Density: calculated and measured

Mg2GeO4 (Fd-3m): calculated: HSE06 4.39 g/cm³; PBE 4.23 g/cm³; PBEsol 4.366 g/cm³ | lab: 4.38 g/cm³ (spinel); 4.389 g/cm³ (spinel, single crystal, 298 K)
NaAlO2 (Pna21): calculated: r²SCAN+rVV10 2.8 g/cm³; HSE06 2.76 g/cm³; PBE 2.654 g/cm³ | lab: 2.69 g/cm³; 2.693 g/cm³ (β); 2.74 g/cm³ (β); 2.754 g/cm³ (orthorhombic)
tetragonal Pt2Si: calculated: LDA 15.42 g/cm³; r²SCAN 14.99 g/cm³; PBEsol 15.14 g/cm³ | lab: 15.196 g/cm³ (α, ZrH2 type, at 34 at.% Si, X-ray density)
tetragonal LiYbF4: calculated: r²SCAN 6.15 g/cm³; r²SCAN+rVV10 6.24 g/cm³ | lab: 6.08 g/cm³ (scheelite, single crystal, X-ray diffraction); 6.09 g/cm³ (single crystal)
PuRu2 (Fd-3m): calculated: PBE 13.98 g/cm³; r²SCAN 13.88 g/cm³; PBEsol 14.66 g/cm³ | lab: 14.06 g/cm³ (Cu2Mg type, from X-ray cell)
LuFeO3 (Pnma): calculated: r²SCAN+rVV10 7.79 g/cm³ | lab: 8.46 g/cm³ (single crystal, X-ray density, X-ray diffraction)
NaCl-type LaN: calculated: PBE 6.795 g/cm³; PBEsol 7.018 g/cm³; r²SCAN 6.8 g/cm³ | lab: 6.73 g/cm³ (cubic, 298 K); 6.9 g/cm³ (cubic, theoretical); 6.813 g/cm³ (X-ray); 6.85 g/cm³ (cubic, theoretical (fully dense) density)
columbite-(Mn) (MnNb2O6): calculated: r²SCAN+rVV10 5.37 g/cm³; HSE06 5.28 g/cm³; r²SCAN 5.32 g/cm³ | lab: 5.316 g/cm³ (columbite, X-ray density); 5.28 g/cm³ (manganocolumbite)
Fe2TiO5 (Cmcm): calculated: PBEsol 4.42 g/cm³; HSE06 4.39 g/cm³; PBE 4.3 g/cm³ | lab: 4.39 g/cm³ (pseudobrookite, calculated from unit cell, X-ray); 4.4 g/cm³ (pseudobrookite); 4.36 g/cm³ (pseudobrookite, from X-ray cell); 4.406 g/cm³ (pseudobrookite, X-ray)
(NH4)(N3) (Pmna): calculated: r²SCAN+rVV10 1.43 g/cm³ | lab: 1.3459 g/cm³ (orthorhombic, F5_8); 1346 kg/m³, or 1.346 g/cm³ (solid, 293 K); 1.35 g/cm³ (solid)
Ag2CdGeS4 (Pmn21): calculated: r²SCAN+rVV10 4.86 g/cm³; r²SCAN 4.78 g/cm³; HSE06 4.72 g/cm³ | lab: 4.8334 g/cm³ (orthorhombic, Pmn2_1, X-ray density)
stolzite (PbWO4): calculated: r²SCAN 8.36 g/cm³; LDA 8.909 g/cm³; HSE06 8.25 g/cm³ | lab: 8.24 g/cm³